Calculations on Al1 Ga3 Mg4 Se6 Te4 in No. 8 with rev-vdW-DF2 yield a mixing enthalpy with respect to P3̄m1 Mg₂Ga₂Te₂Se₃ and P3̄m1 Mg₂Al₂Te₂Se₃ of -0.281 meV per atom.

Calculations on Al1 Ga1 Mg2 Se3 Te2 in No. 12 with HSE06+D3(BJ) (remark: doubtful: it includes the strain energy of another functional's geometry) yield a mixing enthalpy with respect to P3̄m1 Mg₂Ga₂Te₂Se₃ and P3̄m1 Mg₂Al₂Te₂Se₃ of 0.221 meV per atom.